Computed values

Task: estimate the r2SCAN+rVV10 result for a rocksalt SrO/BaO (001) superlattice (period: 1 + 1 cation planes, stress: zero, space group: P4/mmm) (remark: not checked against measurements; its symmetry isn't settled).
Answer: effective number of neighbours coordinating barium 6, largest deviation of Ba from its ideal lattice site 0.00 Å and largest deviation of O from its ideal lattice site 0.00 Å

Task: estimate the transition-state theory on ωB97M-V//r2SCAN+rVV10 result for the reaction NH2* + BuNH2 → C4H10N* + NH3 (BuNH2 = butylamine) on amorphous Si$_{3}$N$_{4}$ with surface densities of 4.3 NH$_{2}$ and 4.3 NH per nm² (at a gas pressure of 10 Pa, in a 1.16 nm² simulation cell) (remark: r2SCAN+rVV10 missed its lab check on sticking probabilities; a higher saddle may lie on the way; its edge-sharing tetrahedra may be unusually reactive; one patch of a glass that a learned potential made; the slab has a lower form; with estimated vibrations).
Answer: log10 of the net turnover frequency in s⁻¹ at 150 °C, neglecting competing reactions -13.7, log10 of the net turnover frequency in s⁻¹ at 250 °C, neglecting competing reactions -11.3, log10 of the net turnover frequency in s⁻¹ at 350 °C, neglecting competing reactions -9.6 and log10 of the net turnover frequency in s⁻¹ at 450 °C, neglecting competing reactions -8.4

Task: estimate the TASK result for interstitial H near the interface of SiO2 on Si(001) under 1.5% biaxial compression (depth of 0.5 Å in amorphous SiO$_{2}$ from interface 1, 1 Si neighbor(s) in charge state +1, 1 Si neighbor(s) in charge state -1) (remark: one site in one model; one charge is only metastable; a lower state of another sort isn't counted; the same calculation in HSE06 missed its lab check).
Answer: energy of the +1/-1 charge transition level above the valence-band maximum of silicon 1.14 eV

Task: estimate the PBEsol (partly with r2SCAN force constants) + T-matrix and Boltzmann transport result for germanium substituting for carbon (GeC) in 4H-SiC (P6$_{3}$mc, No. 186) (4H, C(h) site, neutral defects at 1×10²⁰ cm⁻³, directionally averaged) (remark: the same calculation in r2SCAN missed its lab check).
Answer: phonon heat conductivity at a temperature of 200 K 277 W m-1 K-1, phonon heat conductivity at a temperature of 400 K 125 W m-1 K-1 and phonon heat conductivity at a temperature of 600 K 85.9 W m-1 K-1

Q: What does LAK on r2SCAN geometries give for a Zn atom (bonded to 4 O; 2.19 Å from the defect) at interstitial H (charge -1; as a hydroxyl; nearest metals Zn at 2.2 Å, In at 2.4 Å, In at 2.6 Å, Ga at 2.7 Å and Zn at 3.2 Å) in amorphous multicomponent oxide with In, Ga and Zn cations in a mole ratio of 4:1:1 (remark: such values missed their lab check; a learned potential made the glass; the structure isn't a minimum in HSE06; metals trap two of the electrons, and in HSE06 such forms are almost never as stable as charge +1; includes a lasting rearrangement of the glass)?
A: The ⁶⁷Zn NQCC (C_Q) is 26.9 MHz.

Q: What does HSE06-D3//r2SCAN+rVV10 give for benzaldehyde adsorbed on bare α-MoO3(010) (0.77 intact molecules per nm²)?
A: The E$_{slab}$+ads − E$_{slab}$ − E$_{ads}$,free is -0.43 eV.

Task: estimate the ωB97M-V//ωB97X-D3(BJ) result for the gas-phase dissociation CF3SF5⁻ → SF4CF3 + F⁻ (parent molecule: trifluoromethylsulfur pentafluoride) (remark: not checked against measurements).
Answer: ΔE of dissociation at 0 K 2.47 eV

Task: estimate the scalar-relativistic r2SCAN result for an isolated Cu⁰–Sr⁰ atom pair (most stable electronic state found).
Answer: energy of the HOMO with the atoms 0.25 Å apart -4.02 eV, energy of the HOMO with the atoms 0.3 Å apart -3.29 eV, energy of the HOMO with the atoms 0.35 Å apart -4.02 eV, energy of the HOMO with the atoms 0.4 Å apart -5.94 eV, energy of the HOMO with the atoms 0.45 Å apart -4.66 eV and energy of the HOMO with the atoms 0.5 Å apart -3.14 eV

Q: What does harmonic transition-state theory on rev-vdW-DF2 give for the splitting of surface-bound SiH$_{4}$ into surface-bound SiH$_{3}$ and H on the Ni/Si-terminated (111) face of NiSi already carrying 2.6 adsorbed silicon atoms per square nanometer (supercell area of 1.16 nm²) (remark: this method missed its lab check on clean surfaces' barriers)?
A: The decadic logarithm of the forward rate coefficient in s⁻¹ at 200 °C is 8.1, the decadic logarithm of the forward rate coefficient in s⁻¹ at 300 °C is 8.5, the decadic logarithm of the forward rate coefficient in s⁻¹ at 400 °C is 8.9, the log10 of the backward rate constant in site⁻¹ s⁻¹ at 300 °C and unit coverages is 3.6 and the log10 of the reactive sticking probability at 300 °C is -3.0.

Q: What does r2SCAN+rVV10 give for the etch step (*O)3SiF + FNO(g) → (*O)2SiF2 + *ONO (FNO breaking the Si-O back bond) on amorphous SiO$_{2}$ with a surface OH density of 4.1 nm⁻² (at the Si atom initially bonded to one F (1.58 Å) and three O (1.60, 1.61, 1.63 Å), 1.60 Å bond cleaved, 1.45 nm² surface cell) (remark: one patch of a glass that a learned potential made; one site of one small amorphous model; the reference surface relaxed to a lower form; the surface is metastable, as it has a lower form; charges from the smooth valence density)?
A: The total QTAIM charge of the gas-derived atoms with the reaction products adsorbed is -0.50 e.

Task: estimate the r2SCAN meta-GGA result for a Ga atom (bonded to 4 O; 2.44 Å from the defect) at interstitial H (charge +1; as a hydroxyl; nearest metals Ga at 2.4 Å, Zn at 2.5 Å, Zn at 2.6 Å, Zn at 3.1 Å and Ga at 3.2 Å) in amorphous multicomponent oxide with In, Ga and Zn cations in a mole ratio of 5:1:3 (remark: not checked against measurements; a learned potential made the glass; includes a lasting rearrangement of the glass; without the cell's charged background, about 0.2 eV higher per unit of positive charge; with the core hole its sign may differ).
Answer: initial-state contribution to the Ga 1s binding energy shift from the average over Ga atoms in the defect-free film -0.36 eV and ΔE$_{B}$(Ga 1s, initial state) with respect to the same site in the defect-free cell 0.18 eV

Q: What does RPBE on rescaled rev-vdW-DF2 geometries give for atomic O on the Si-terminated tetragonal MoSi2(112) surface (1.2 O atoms/nm², most stable site) (remark: the same calculation in rev-vdW-DF2 missed its lab check on pure metals)?
A: The energy change on adsorbing one oxygen atom from gaseous H$_{2}$O, leaving H$_{2}$ in the gas phase (negative if energy is released) is -0.58 eV.

Task: estimate the RPBE ΔSCF on r2SCAN+rVV10 geometries result for a surface Al atom (bonded to 6 Ni and 4 Al, and to O and C of the adsorbate; 0.1 Å above the adsorbate-free surface's top heavy atom) beside reacted Cr(CO)6 (split into C5CrO5 (on Al and Ni) and CO (on Ni)) on clean (110) surface of NiAl (surface coverage 1.08 nm⁻²) (remark: its lab check passed, but had no case like this; its calibration, in a metal, may not carry over; other products may be lower).
Answer: Al 2p3/2 core-electron binding energy (CEBE) from E$_{F}$ on a scale anchored to one measured line 73.03 eV

Q: What does rev-vdW-DF2 in Quantum ESPRESSO on VASP's geometries give for a bilayer of WSSe (S-W-Se from the bottom) on MoSe2 midway between AbA BaB and AbA CbC stacking (sites lettered from the bottom, anions in capitals, strained to a common lattice) (remark: not checked against measurements; sensitive to the choice of valence shells)?
A: The ΔE$_{tot}$ w.r.t. AbA BaB stacking is 20.41 meV per unit cell.

Q: What does rev-vdW-DF2 on r2SCAN+rVV10 geometries give for one Ni atom on free-standing pristine monolayer 1H-MoS2, at 4% biaxial tension (remark: the same calculation in r2SCAN+rVV10 missed its lab check)?
A: The binding energy at the most stable site, relative to the free atom (positive = bound) is 3.58 eV and the transition-state energy for penetration relative to the free atom is -1.53 eV.

Task: estimate the HSE06 hybrid DFT result for Co on Ge's site in diamond-cubic Ge (Fd-3m) (in its lowest form at each charge).
Answer: (-/2-) level relative to the valence band maximum 0.28 eV, d(E$_{T}$ − E$_{V}$)/dp, -1/-2 level 15 meV/GPa and pressure dependence of the (-1/-2) level depth below E$_{C}$, d(E$_{C}$ − E$_{T}$)/dP 36 meV/GPa
Measurements on Ge (Fd-3m) find a defect level above the valence band of 0.25 eV (for Co, acceptor, second of three levels).